First-principles data

With r²SCAN, we obtain for Cu$_{8}$Sn in I4/mmm an avg. Bader vol. (Cu) of 12.1 Å3 and an avg. Bader vol. (Sn) of 16.9 Å3. With r²SCAN, we obtain for Ag$_{2}$Au$_{8}$Bi in C2/m an avg. Bader vol. (Ag) of 17.1 Å3, an avg. Bader vol. (Au) of 19.6 Å3 and an avg. Bader vol. (Bi) of 22.6 Å3. With r2SCAN+rVV10, we obtain for K2RbTeF in No. 123 an avg. Bader vol. (Rb) of 26.9 Å3, an avg. Bader vol. (K) of 21.9 Å3, an avg. Bader vol. (Te) of 62.5 Å3 and an avg. Bader vol. (F) of 16.5 Å3. With r2SCAN+U, we obtain for nickel niobate in C2/m an avg. Bader vol. (Ni) of 8.8 Å3, an avg. Bader vol. (Nb) of 9.0 Å3 and an avg. Bader vol. (O) of 12.5 Å3. Calculations on Al7Au3Sm in No. 167 with r²SCAN yield an avg. Bader vol. (Sm) of 18.5 Å3, an avg. Bader vol. (Au) of 35.6 Å3 and an avg. Bader vol. (Al) of 10.4 Å3. Calculations on BaTaTeO$_{6}$ in P$\bar{3}$1c with r²SCAN yield an avg. Bader vol. (Ba) of 26.3 Å3, an avg. Bader vol. (Ta) of 9.5 Å3, an avg. Bader vol. (Te) of 11.1 Å3 and an avg. Bader vol. (O) of 16.4 Å3. With r²SCAN, we obtain for Sr$_{2}$LaRh in P4/nmm an avg. Bader vol. (Sr) of 49.9 Å3, an avg. Bader vol. (La) of 25.6 Å3 and an avg. Bader vol. (Rh) of 33.7 Å3. With r²SCAN, we obtain for CaBi2F8 in C2/m an avg. Bader vol. (Ca) of 12.6 Å3, an avg. Bader vol. (Bi) of 15.9 Å3 and an avg. Bader vol. (F) of 13.4 Å3.